m-hafnium dioxide, Nb on the Hf site adjacent to N on the O site, charge +1, spin 1/2, on the O site with 3 Hf at a mean 2.08 Å, about C1 symmetry, nucleus: O with 1 Nb at 1.92 Å and 2 Hf at 2.15 to 2.23 Å, 2.65 Å from the atom with the most spin by HSE06 (remark: this charge is never the stable one) => isotropic ¹⁷O hyperfine coupling a -15.6 MHz, axial ¹⁷O hyperfine coupling b (A∥ = a + 2b) -11.6 MHz, quadrupole coupling eQVzz/h of ¹⁷O -1.45 MHz, field-gradient asymmetry η 0.86, net spin on the atom (in its Voronoi cell) 0.068 electrons, net s spin on the atom (in its PAW sphere) 0.002 electrons
RhSi (Pnma), C trapped at a vacancy of Si by r2SCAN+rVV10 on rescaled r2SCAN geometries (remark: not checked against measurements) => log10 of the vacancies per host atom needed to trap half of the C (100 °C) -31.3, log10 of the vacancies per host atom needed to trap half of the C (400 °C) -17.6, log10 of the vacancies per host atom needed to trap half of the C (800 °C) -11.3
Si(NH2)(OH)2-N(SiH3)2 + NH4⁺/HF2⁻ reaction in water (Si–N cleavage, silicon nitride cluster model), reactants plus 3 explicit H2O, preformed etchant complex conc. 1 M, associative mechanism by ωB97M-V/C-PCM//B3LYP-D4 (remark: this method missed its lab check) => Gibbs energy of the reactant complex relative to the separated reactants (25 °C) 14.2 kJ/mol, Gibbs energy of the first transition state relative to the separated reactants (Si-F forms, 25 °C) 34.1 kJ/mol, Gibbs energy of the first intermediate relative to the separated reactants (adduct, 25 °C) -11.1 kJ/mol, Gibbs energy of the second transition state relative to the separated reactants (Si-F forms, 25 °C) 16.6 kJ/mol, Gibbs energy of the second intermediate relative to the separated reactants (adduct, 25 °C) -19.3 kJ/mol, Gibbs energy of the third transition state relative to the separated reactants (H transfer, 25 °C) 5.0 kJ/mol
amorphous In-Ga oxide (In:Ga = 1:1), In atom (neighbours O at 2.01, 2.08, 2.24 and 2.30 Å; nearest metal Ga at 2.82 Å; 2.66 Å from the defect) with the most spin in its sphere at an O vacancy holding one H (charge 0; as H on metal; the missing O was bonded to 1 In and 2 Ga; nearest metals Ga at 2.0 Å, Ga at 2.3 Å, In at 2.4 Å, In at 2.7 Å and In at 3.5 Å) by HSE06 on r2SCAN geometries (remark: not checked against measurements; a learned potential made the glass; this method's Ga and In couplings were 30 to 70% too small in two measured radicals; the isotropic part lacks core polarization; this form is never the stable one in HSE06) => isotropic ¹¹⁵In hyperfine coupling 2937 MHz, principal ¹¹⁵In hyperfine value (smallest in size) 2848 MHz, principal ¹¹⁵In hyperfine value (middle in size) 2855 MHz, principal ¹¹⁵In hyperfine value (largest in size) 3110 MHz